* H penetration into RuAl(110) (Al/Ru termination), the most weakly bound atom of an adsorbed layer of 10.5 H atoms/nm² (8 per cell), with the others left on the surface, from its most stable site up to 2.15 Å deep to that 2.15 to 4.3 Å deep: RPBE on rescaled rev-vdW-DF2 geometries (remark: not checked against measurements) overall ΔE‡ (no ZPE correction) 0.14 eV
* 2H-moly disulfide, pair made of a S monovacancy and a Ti-on-Mo substitution, 2H polytype, at the measured lattice, charge 0: r2SCAN (remark: the ground state's spin is unsure) Bader charge on a single S atom at 2.3 Å from the defect centre -0.80 e, mean QTAIM charge q(S) of 2 atoms 2.5 Å from the centre of the defect -0.74 e, mean QTAIM charge q(Mo) of 2 atoms 2.6 Å from the centre of the defect 1.10 e, mean Bader charge on the 3 S atoms in the lower-valued of 2 groups at 3.4 Å from the defect centre -0.69 e, Bader charge of one S atom 3.4 Å from the defect center (higher value of the 2 types at that distance) -0.65 e, mean QTAIM charge q(Mo) of 2 atoms 3.4 Å from the centre of the defect 1.24 e
* sp²-bonded a-BN, reaction B-N + HCl → B-Cl + H-N of one molecule with one B-N bond, at one 1.44 Å bond picked as typical, with the attacked B bonded to 3 N, and the leaving N to 3 B at angles of 110° and 119° to the bond: r2SCAN+rVV10 (remark: barely checked against measurements; the glass is a bond-switching model; probably about 0.2 eV too low, to judge by coupled cluster on molecules; the highest of 2 saddles; a higher saddle may lie on the way) energy of the transition state with respect to the separated reactants (free molecule and glass) 2.12 eV, E_act with respect to the molecule's most favorable state next to the bond 1.84 eV
* La2O3 in non-crystalline form, one He atom, at one cell's lowest site, centred 2.68 Å from the nearest atom of the undisturbed glass, closest contact He to O 2.75 Å: r2SCAN+rVV10 (remark: not checked against measurements; a learned potential made the glass) E_sol (vs. free gas, < 0 if bound) 0.12 eV, zero-point energy (ZPE) contribution to the energy of solution 0.04 eV
* hydroxylated monoclinic HfO2 (-111) facet with 2.3 terminal OH and 2.3 μ-OH groups per nm², C atom (bonded to O and 2 C; one of 2 alike) of intact adsorbed 2,2,6,6-tetramethyl-3,5-heptanedione (enol), coverage 0.57 per nm²: r2SCAN ΔSCF on r2SCAN+rVV10 geometries (remark: its lab check passed, but had no case like this; at best metastable, as a reacted form is lower; less sure, as electrons probably drifted into a level that the hole pulls down) E_B(C 1s) (adsorbate-free surface E_vac = 0, calibrated to one experimental line) 292.46 eV
* Ag (Fm-3m), In-Ni pair (In on Ag's site and Ni on Ag's site), 108-site supercell: r2SCAN (remark: this method missed its lab check on indium's pairs in Cu and Ag) maximum binding energy among the configurations examined (attraction positive) 0.107 eV
* monoclinic ZrO2 (P21/c), interstitial C, net spin 1 μB at charge +3 and 0 μB at charge +2, in a metastable form at charge +3: r2SCAN (remark: one charge is never the lowest (negative U); the host also self-traps holes; such energies were too low in their lab check) vertical absorption energy for exciting a valence band electron to the defect at charge +3 1.79 eV
* rock-salt MgO with 4 Ba for Mg in 16 formula units, one quasi-random cell, stress-free, space group P1, pseudocubic axes a ≤ b ≤ c: PBEsol (remark: not checked against measurements; the rock-salt cell is probably only metastable; the rock-salt cell is partly reconstructed) largest absolute difference between a cell angle and 90° 5.0 deg
* silicon monovacancy near the interface of Si3N4 with the (001) face of silicon, 9.3 Å into the Si from interface 1, at a site bonded to 4 Si: HSE06 (remark: one site in one model; this method missed its lab check) one third of the trace of the 29Si hyperfine tensor A, atom with the most spin, charge state +1 -239.5 MHz
* amorphous SiO2 carrying 2.1 Me3SiO and 2.1 OH per square nanometre, one impact of a neutral 50 eV Ar atom, incident along the normal, on a line that passes 1.65 Å from H 1.5 Å above the top and 0.92 Å from O 1.2 Å below the top, slab at 0 K, at the moment of the greatest force on the projectile: r2SCAN molecular dynamics (remark: one trajectory, not a mean; a learned potential made the glass) instantaneous force on the projectile 30.7 eV/Å, projectile–nearest O distance 1.58 Å
* hafnium(IV) silicate (No. 141), pair made of Si on the Hf site and a La-on-Hf substitution, charge -2, spin 1/2, about C1 symmetry, nucleus: O with 1 Si at 1.60 Å and 1 Hf at 2.10 Å, 2.6 Å from the atom with the most spin: r2SCAN on HSE06 geometries ¹⁷O quadrupolar coupling constant C_Q -2.52 MHz, Voronoi spin population of the atom 0.045 electrons
* elemental tantalum (No. 229), Be solute: r2SCAN (remark: this method missed its lab check on differences between solutes) equilibrium vacancy-mechanism diffusion activation energy Q, measured from its lowest-energy site 3.62 eV
* interstitial O atom in the vicinity of the a-Al2O3/a-InGa3Zn2O8 interface, 2.4 Å into the amorphous Al2O3 from interface 1, bonded to 3 Al + 1 O at charge 0, bonded to 4 Al at charge -2, Fermi level at the VBM of amorphous InGa3Zn2O8, against O2 molecules: HISS (remark: one site in one model; not checked against measurements) E_f (q = 0) 0.62 eV, E_f (q = -1) 3.91 eV, E_f (q = -2) 6.53 eV
* WSe2 (2H polytype, P63/mmc) containing 5.0×10²⁰ Br atoms per cm³ on 1.56% of its Se lattice sites, bulk layered crystal, periodic array of neutral dopants, at the undoped r2SCAN+rVV10 lattice, no spin-orbit coupling: r2SCAN on r2SCAN+rVV10 geometries (remark: not checked against measurements) Fermi-surface spectral weight of the unfolded band 69 %, Br character of the band at the Fermi surface 3.2 %, pre-doping band weight on the replaced atom at E_F 0.4 %
* amorphous InGaO_x (In/Ga = 1/2), O atom (bonded to 1 In and 2 Ga; 2.97 Å from the defect) at interstitial H (charge -1; as a hydroxyl; nearest metals Ga at 2.4 Å, Ga at 2.5 Å, Ga at 2.8 Å, In at 2.9 Å and In at 3.2 Å): LAK on r2SCAN geometries (remark: such values missed their lab check; a learned potential made the glass; metals trap two of the electrons, and in HSE06 such forms are almost never as stable as charge +1; includes a lasting rearrangement of the glass) C_Q(¹⁷O) 4.31 MHz
* amorphous In-Ga-Zn oxide (In:Ga:Zn = 5:1:3), In atom (bonded to 5 O; 3.68 Å from the defect) at an O vacancy (charge 0; the missing O was bonded to 1 In, 1 Ga and 1 Zn; nearest metals Ga at 1.4 Å, Zn at 1.6 Å, In at 2.1 Å, Zn at 3.3 Å and Zn at 3.4 Å): HSE06 on r2SCAN geometries (remark: such values missed their lab check, which had only other elements; a learned potential made the glass; the sign means little, as η is near 1) ¹¹⁵In C_Q -349 MHz